DFT results

At the r²SCAN shifted to the HSE06 gap level, CaSbF$_5$ in Cc shows an onset of direct absorption at 1 per μm of 6.34 eV, a calculated onset above band gap of 0.29 eV, an onset of direct absorption at 10 per μm of 6.51 eV, a direct absorption at 589 nm of 0.00 per μm and an efficiency of an ideal solar cell 0.5 μm thick by direct absorption of 0.0 %.

At the r²SCAN+U shifted to the HSE06 gap level, Rb$_3$Pb$_2$MnF$_9$ in P$\bar{3}$m1 shows an onset of direct absorption at 1 per μm of 4.53 eV, a calculated onset above band gap of 0.30 eV, an onset of direct absorption at 10 per μm of 4.64 eV, a direct absorption at 589 nm of 0.00 per μm and an efficiency of an ideal solar cell 0.5 μm thick by direct absorption of 0.0 %.

According to r²SCAN shifted to the HSE06 gap, Na3GaS3 in P21/c has an onset of direct absorption at 1 per μm of 4.07 eV, a calculated onset above band gap of 0.09 eV, an onset of direct absorption at 10 per μm of 4.56 eV, a direct absorption at 589 nm of 0.00 per μm and an efficiency of an ideal solar cell 0.5 μm thick by direct absorption of 0.0 %.

According to r²SCAN+U shifted to the HSE06 gap, Co$_2$(PO$_4$)Cl in C2/c has an onset of direct absorption at 1 per μm of 4.67 eV, a calculated onset above band gap of 0.17 eV, an onset of direct absorption at 10 per μm of 5.67 eV, a direct absorption at 589 nm of 0.00 per μm and an efficiency of an ideal solar cell 0.5 μm thick by direct absorption of 0.0 %.